Task: estimate the vdW-DF result for ScRhGa (space group #62).
Answer: density of states within about 0.4 eV of the Fermi energy 0.647 states/eV per atom

Q: What does DFT (PBEsol) give for magnesium metasilicate post-perovskite (space group #63) (under 1.5 GPa pressure)?
A: The median optical excitation energy is 12.91 eV.

Q: What does DFT (PBEsol) give for ScFeCo (space group #74)?
A: The average volume per atom is 13.2 Å3/atom.

Q: What does PET-OMAD-S (machine-learned potential) give for ordered Cd0.5Hg0.5S0.25Se0.75 (space group #156)?
A: The formation energy per atom is -0.39 eV atom⁻¹.

Task: estimate the HSE06 hybrid DFT result for Mg2Y3Tl (space group P-3m1).
Answer: formation energy per atom -0.30 eV atom⁻¹

Q: What does HSE06 hybrid DFT give for C6H18Cr2N12 (space group R-3) (-1.6% uniaxial strain along [1-100])?
A: The total magnetic moment per atom is 0.16 μB/atom.

Q: What does DFT-LDA give for ordered PuSe0.25S0.75 (space group #221) (under biaxial strain of +0.8% in the (001) plane)?
A: The total magnetic moment per atom is 2.71 μB/atom.

Task: estimate the DFT (PBEsol) result for GdHgGa (space group #194) (+2% strain applied along the [1-100] axis).
Answer: total magnetic moment per atom 2.47 μB/atom